DFT results

Formula  Symmetry  System  Method  Remark  Result  lab value
monoclinic Si3Ge3N8  C2  -  PET-MAD-S 1.6 (machine-learned potential)  -  bulk modulus K 242 GPa  -
m-ZrO2  -  -  HSE06@PBE  -  calculated energy gap 5.63 eV  band gap = 5.83 eV (monoclinic, direct)
trigonal SnSi3  P3m1  -  PET-OMat-S (machine-learned potential)  without LO-TO splitting  highest Γ-point phonon frequency 444 1/cm  -
orthorhombic YSc2N3  Cmcm  -  DFT (r2SCAN)  -  bulk modulus K 192 GPa  -
C15 CaPd2  Fd-3m  -  DFT-PBEsol  without LO-TO splitting  highest Γ-point phonon frequency 258 1/cm  -
rock-salt BaTe  Fm-3m  -  DFT (r2SCAN)  -  polycrystalline Poisson's ratio ν (Hill average) 0.255; longitudinal sound velocity vl (polycrystalline) 3.308 km s⁻¹; transverse wave speed cT in a polycrystalline solid 1.898 km s⁻¹; Debye temperature from elastic wave velocities 177.7 K  -
monoclinic Sn3Ge4SeTe6  Cm  -3% biaxial strain in the (001) plane  DFT (r2SCAN)  -  unit cell dimension a 7.617 Å; b 4.151 Å; c-axis length 25.95 Å; mass density 6.106 g cm⁻³; mean nearest-neighbour distance 2.840 Å; shortest Se–neighbor distance in the first coordination shell 2.791 Å  -
rhombohedral ScIn2AlO6  R3  -  SevenNet-l3i5 (machine-learned potential)  -  elastic stiffness constant C44 70.38 GPa; polycrystalline Poisson's ratio ν (Hill average) 0.310; longitudinal sound velocity vl (polycrystalline) 6.875 km s⁻¹; transverse wave speed cT in a polycrystalline solid 3.609 km s⁻¹; Debye temperature from elastic wave velocities 529.6 K  -